TM run on trigonal Ta2VO6 (P-31m, #162), neutral native vanadium interstitial, 27-atom cell (remark: doubtful: the cell isn't fully relaxed) finished: net spin magnetization integrated over the cell = 9.854 μB, maximum site-projected spin moment = 2.257 μB
mTASK run on tetragonal K5AuO2Te (P4/mmm, #123), neutral point defect Vac_K (10-fold site), 36-atom cell finished: net spin magnetization integrated over the cell = 1 μB, maximum site-projected spin moment = 0.117 μB